r²SCAN+rVV10 gives the band of the rock of SiH3 bonded to Si (2 modes per cell) at the reacting site after the step Si2H6(g) → Si2H5* + H* (at an adatom and the nearest rest atom (bare Si and bare Si)) on clean Si(111)-2×2 with adatoms (computational cell 1.5 nm² in area) (remark: not checked against measurements; this method's intensities are noisy on Si and Ge, and weak ones by twofold or more; the product may have lower forms) an infrared intensity (per cell, field normal to the surface) of 13 km/mol.